Computed values

PBEsol on r²SCAN+rVV10 geometries predicts that rutile TiO2 with 1 B_Ti and 1 H_i per 16-f.u. cell (most stable of the configurations tested, unstressed P1 structure, axes as in ideal rutile with a ≤ b) (remark: this method missed its lab check; the rutile cell can't hold a distortion that may lower it) has an ion-clamped dielectric constant in the a direction of 6.80, an ε^∞_bb of 6.85 and an optical permittivity ε_∞ along c of 8.03.
DFT-LDA predicts that perovskite-type BaZrO3 co-doped on the Zr sublattice with 1 Ga and 1 Ta per 8 formula units (lowest-energy config. found, stress = 0, SG P4/m, pseudocubic a ≤ b ≤ c) (remark: the same calculation in PBEsol on the r2SCAN+rVV10 structure missed its lab check) has an ion-clamped dielectric constant in the a direction of 4.95, an ε^∞_bb of 4.95 and an optical permittivity ε_∞ along c of 4.98.
PBEsol on r²SCAN+rVV10 geometries gives perovskite SrZrO3 with 2 Hf for Zr in 8 formula units (one quasi-random cell, stress-free, space group P21/m, pseudocubic axes a ≤ b ≤ c) (remark: this method missed its lab check) an ion-clamped dielectric constant in the a direction of 4.59, an ε^∞_bb of 4.62 and an optical permittivity ε_∞ along c of 4.62.
PBEsol on r²SCAN+rVV10 geometries gives a (001) superlattice of perovskite BaTiO3 and BaZrO3 (1 and 1 cation planes in turn, stress-free, space group Amm2, pseudocubic axes a ≤ b) (remark: this method missed its lab check) an ion-clamped dielectric constant in the a direction of 5.11, an ε^∞_bb of 5.11 and an optical permittivity ε_∞ along c of 5.37.
DFT-LDA predicts that Ba-doped Sr5Ti4O13 (Ruddlesden-Popper phase, 2 Sr replaced per 2 formula units) (lowest arrangement found, stress-free, space group Aea2, the ideal Ruddlesden-Popper cell's axes a ≤ b) (remark: the same calculation in PBEsol on the r2SCAN+rVV10 structure missed its lab check) has an ion-clamped dielectric constant in the a direction of 5.96, an ε^∞_bb of 5.96 and an optical permittivity ε_∞ along c of 5.74.
DFT-LDA gives a perovskite cell of 8 CaTiO3 units with co-substitution of 1 Ca by Nd and 1 Ti by Al (single SQS, zero stress, space group P1, pseudocubic axes with a ≤ b ≤ c) (remark: the same calculation in PBEsol on the r2SCAN+rVV10 structure missed its lab check) an ion-clamped dielectric constant in the a direction of 5.93, an ε^∞_bb of 5.97 and an optical permittivity ε_∞ along c of 5.91.
GGA-PBEsol predicts that anatase TiO2:In,V (1 In and 1 V at Ti sites, 16-formula-unit cell) (space group P1, fully optimized lattice, most stable atomic arrangement found, axes referred to ideal anatase with a ≤ b) (remark: the same calculation in PBEsol on the r2SCAN+rVV10 structure missed its lab check) has an ion-clamped dielectric constant in the a direction of 6.67, an ε^∞_bb of 6.51 and an optical permittivity ε_∞ along c of 6.16.
GGA-PBEsol gives perovskite-type KTaO3 ((110) film at 0% biaxial strain, space group Pm-3m, pseudocubic axes a ≤ b) (remark: the same calculation in PBEsol on the r2SCAN+rVV10 structure missed its lab check) an ion-clamped dielectric constant in the a direction of 5.47, an ε^∞_bb of 5.47 and an optical permittivity ε_∞ along c of 5.47.